Calculated properties

compound, symmetry, case, theory, remark, result
MnI4 (manganese iodide), P-1, "neutral Mn interstitial, supercell size: 30 atoms, chemical potential limit: Mn-rich", PET-OMat-S (machine-learned potential), doubtful: it includes the strain energy of another functional's geometry, ΔE_f -1.3 eV
Mg2NiSi (magnesium nickel silicide), P63/mmc, -, HSE12s, -, N(E) within ~0.4 eV of E_F 0.256 states/eV per atom
Mg2Ag3PdZn2 intermetallic, Fmmm, -, PET-OMat-S (machine-learned potential), -, enthalpy of formation -0.3 eV per atom
CdGa2HfO6 (cadmium gallium hafnium oxide), P-3m1, "(10-10) face, 11.9 Å slab", HSEsol, -, calculated lowest direct bandgap 2.687 eV
AgCu3 intermetallic, P4/mmm, "(110) face, 9.5 Å slab", r2SCAN meta-GGA, -, avg. NN distance r_NN 2.497 Å; slab thickness between the outermost nuclei 7.977 Å; shortest nearest-neighbor distance 2.410 Å
1T-ZrS2, -, -, rVV10, -, Voigt–Reuss–Hill shear modulus 24.41 GPa; Hill Young's modulus E_H 60.61 GPa; elastic stiffness constant C11 131.7 GPa; elastic stiffness constant C12 27.66 GPa; elastic stiffness constant C13 11.16 GPa; elastic stiffness constant C33 43.03 GPa
Cu2HgSnTe4 (copper mercury tin telluride), Fmm2, -, OFR2, -, volume per atom 30 Å^3/atom
Cd2HgTe3, Cc, -, HSE06 hybrid DFT, -, volume per atom 35 Å^3/atom